DFT (PBEsol) run on ZrPd2Sb (P63/mmc), neutral Sb-on-Pd antisite, 32-atom cell finished: electronic DOS in a window of about ±0.4 eV centered on the Fermi energy = 0.449 states/eV per atom
HSE06 hybrid DFT run on Ta2CoAl3 (R-3m), W atom occupying a Ta lattice site (W_Ta), 1 of 8 replaced finished: electronic DOS in a window of about ±0.4 eV centered on the Fermi energy = 0.457 states/eV per atom
DFT (PBEsol) run on Sc2PAs (R-3m), neutral As vacancy (V_As), supercell size: 28 atoms finished: electronic DOS in a window of about ±0.4 eV centered on the Fermi energy = 0.272 states/eV per atom
r2SCAN meta-GGA run on Nb2WAlC2 (P3m1), Cr atom occupying a W lattice site (Cr_W) (3-fold site), 1 of 8 replaced (remark: doubtful: the cells may differ in a second way, such as a distortion that only some of them made, so their differences needn't come from the stated change) finished: electronic DOS in a window of about ±0.4 eV centered on the Fermi energy = 0.399 states/eV per atom
optPBE-vdW run on Cu3AsS4 (I-42m), Sn atom occupying a S lattice site (Sn_S), 1 of 16 replaced finished: electronic DOS in a window of about ±0.4 eV centered on the Fermi energy = 0.299 states/eV per atom
DFT (PBEsol) run on CuAu-type NbIr, Bi atom occupying a Nb lattice site (Bi_Nb), 1 of 16 replaced finished: electronic DOS in a window of about ±0.4 eV centered on the Fermi energy = 0.762 states/eV per atom
DFT-LDA run on Sc7Ga3N2 (Cmmm) finished: electronic DOS in a window of about ±0.4 eV centered on the Fermi energy = 0.511 states/eV per atom
DFT (PBEsol) run on Ti8C4O3 (C2/m), Si atom occupying a C lattice site (Si_C) (site 3 of 3), 1 of 8 replaced finished: electronic DOS in a window of about ±0.4 eV centered on the Fermi energy = 0.443 states/eV per atom
r2SCAN meta-GGA run on Mg3Pd12Ga (P4/mmm), Co atom occupying a Pd lattice site (Co_Pd) (site 4 of 5), 1 of 24 replaced finished: electronic DOS in a window of about ±0.4 eV centered on the Fermi energy = 0.705 states/eV per atom, near-EF spin polarization = -4.93 %, total spin moment per cell = 3.416 μB, largest on-site spin moment = 2.278 μB
HSE06 hybrid DFT run on TiPtAl5 (P4/mmm), neutral Al vacancy (V_Al) (12-fold site), supercell size: 28 atoms finished: electronic DOS in a window of about ±0.4 eV centered on the Fermi energy = 0.315 states/eV per atom
r2SCAN meta-GGA run on MoAu5 (Amm2) finished: electronic DOS in a window of about ±0.4 eV centered on the Fermi energy = 0.474 states/eV per atom, near-EF spin polarization = 14.11 %, largest on-site spin moment = 1.109 μB
MS0 run on Nb3C (Pmmn) finished: electronic DOS in a window of about ±0.4 eV centered on the Fermi energy = 0.526 states/eV per atom
r2SCAN meta-GGA run on purple plague (AuAl2), Zn atom occupying an Al lattice site (Zn_Al), 1 of 16 replaced finished: electronic DOS in a window of about ±0.4 eV centered on the Fermi energy = 0.294 states/eV per atom
DFT (PBEsol) run on Ru2RhAl3 (P-3m1), neutral Rh vacancy (V_Rh), supercell size: 36 atoms finished: electronic DOS in a window of about ±0.4 eV centered on the Fermi energy = 0.552 states/eV per atom
r2SCAN+SOC run on TiZr4In (P2/m) finished: electronic DOS in a window of about ±0.4 eV centered on the Fermi energy = 1.195 states/eV per atom
vdW-DF-C09 run on CdIrAl2 (Cmcm) finished: electronic DOS in a window of about ±0.4 eV centered on the Fermi energy = 0.335 states/eV per atom
AM05 run on Cr3MnGa2 (P4mm), neutral Cr-on-Mn antisite, 24-atom cell finished: electronic DOS in a window of about ±0.4 eV centered on the Fermi energy = 0.787 states/eV per atom
HISS run on Ir3Ni5Si8 (Cm) finished: electronic DOS in a window of about ±0.4 eV centered on the Fermi energy = 0.127 states/eV per atom
TASK run on YIrPtSi2 (P4/nmm), neutral Si vacancy (V_Si) (4-fold site), supercell size: 40 atoms finished: electronic DOS in a window of about ±0.4 eV centered on the Fermi energy = 0.296 states/eV per atom
HISS run on Mg4CuIn (C2/c), Sn atom occupying a Mg lattice site (Sn_Mg) (13-fold site), 1 of 16 replaced finished: electronic DOS in a window of about ±0.4 eV centered on the Fermi energy = 0.319 states/eV per atom
r2SCAN+D3(BJ)-ATM run on ScCu5 (P6/mmm) finished: electronic DOS in a window of about ±0.4 eV centered on the Fermi energy = 0.541 states/eV per atom
HSE06 hybrid DFT run on Cd5HgO6 (C2/m) (remark: doubtful: the average over energy may be far from the value at the Fermi level itself, and can even change the other way) finished: electronic DOS in a window of about ±0.4 eV centered on the Fermi energy = 0.109 states/eV per atom
rev-vdW-DF2 run on Ba2MgPtO6 (Fm-3m) finished: electronic DOS in a window of about ±0.4 eV centered on the Fermi energy = 0.630 states/eV per atom
MS-B86bl run on TaW3Mo8 (Immm) finished: electronic DOS in a window of about ±0.4 eV centered on the Fermi energy = 0.520 states/eV per atom